{"formula": "NaCa3RuO6 (01-12)", "sg": "R-3c", "xc": "DFT-r2SCAN", "surface formation energy [J/m2]": 1.19}
{"formula": "Mg2SiO4", "sg": "P-3m1", "case": "(10-10) surface", "xc": "DFT-r2SCAN", "surface formation energy [J/m2]": 1.64}
{"formula": "Li3Au13 (100)", "sg": "Amm2", "xc": "DFT-r2SCAN", "surface formation energy [J/m2]": 0.95}
{"formula": "Pd8Ge2Si (201)", "sg": "C2/m", "xc": "DFT-r2SCAN", "surface formation energy [J/m2]": 1.39}
{"formula": "PrAlSi (101)", "sg": "I4_1md", "xc": "r2SCAN+rVV10", "surface formation energy [J/m2]": 1.45}
{"formula": "Ni3PtAl4 (110)", "sg": "P4/mmm", "case": "spin-paired calculation", "xc": "DFT-r2SCAN", "surface formation energy [J/m2]": 1.57}
{"formula": "Fe3Ni2 (01-12)", "sg": "R-3m", "xc": "DFT-r2SCAN", "surface formation energy [J/m2]": 2.37}
{"formula": "NdIrGe (201)", "sg": "Pnma", "xc": "DFT-r2SCAN", "surface formation energy [J/m2]": 1.16}
{"formula": "Ni3CuBe2", "sg": "P4/mmm", "case": "(103) surface, no spin", "xc": "r2SCAN+rVV10", "surface formation energy [J/m2]": 2.67}
{"formula": "Ge8Se7S", "sg": "P-1", "case": "(-112) surface", "xc": "r2SCAN+rVV10", "surface formation energy [J/m2]": 0.33}
{"formula": "SrCdGa4O8 (130)", "sg": "Imm2", "xc": "DFT-r2SCAN", "remark": "perhaps lowered by a distortion", "surface formation energy [J/m2]": 1.37}
{"formula": "YCo3Ni2 (100)", "sg": "Cmmm", "xc": "DFT-r2SCAN", "surface formation energy [J/m2]": 2.04}
{"formula": "Sc4SbS3 (10-13)", "sg": "P6_3/mmc", "xc": "DFT-r2SCAN", "surface formation energy [J/m2]": 0.93}
{"formula": "Na2Mg3Mo4O16 (100)", "sg": "P1", "xc": "DFT-r2SCAN", "surface formation energy [J/m2]": 0.49}
{"formula": "CuGaSnSe4", "sg": "I-4", "case": "(101) surface", "xc": "DFT-r2SCAN", "remark": "may be polar", "surface formation energy [J/m2]": 0.47}
{"formula": "VMnGa5 (010)", "sg": "Cmmm", "xc": "DFT-r2SCAN", "surface formation energy [J/m2]": 1.27}
{"formula": "Sr2LuPt7P3 (001)", "sg": "I-4m2", "xc": "DFT-r2SCAN", "surface formation energy [J/m2]": 1.22}
{"formula": "chalcopyrite LiGaTe2", "sg": "I-42d", "case": "(110) surface", "xc": "DFT-r2SCAN", "surface formation energy [J/m2]": 0.33}
{"formula": "V6Mo5Ir (100)", "sg": "Immm", "xc": "DFT-r2SCAN", "surface formation energy [J/m2]": 3.01}
{"formula": "Er3Cu4Ge4 (011)", "sg": "Immm", "xc": "DFT-r2SCAN", "surface formation energy [J/m2]": 1.41}
{"formula": "Sc5AsSe4", "sg": "Immm", "case": "(010) surface", "xc": "DFT-r2SCAN", "surface formation energy [J/m2]": 0.54}
{"formula": "MgHgZn2S4 (102)", "sg": "I-4", "xc": "DFT-r2SCAN", "surface formation energy [J/m2]": 0.49}
{"formula": "PdVO4 (100)", "sg": "I4_1md", "xc": "DFT-r2SCAN", "surface formation energy [J/m2]": 0.24}
{"formula": "BaAl4O7", "sg": "C2/c", "case": "(110) surface", "xc": "DFT-r2SCAN", "surface formation energy [J/m2]": 1.42}